Simulation summary

r2SCAN + spin-orbit coupling gives holes in Ba2CaMgAl2F14 [C2/c] (remark: The holes are so heavy that they may hop rather than move in bands, which the calculation assumes) a Seebeck coefficient (1e+18 cm⁻³ doping, 600 K) of 814 uV/K, a Seebeck coefficient (1e+19 cm⁻³ doping, 600 K) of 615 uV/K, a Seebeck coefficient (1e+20 cm⁻³ doping, 600 K) of 417 uV/K and a Seebeck coefficient (1e+21 cm⁻³ doping, 600 K) of 217 uV/K.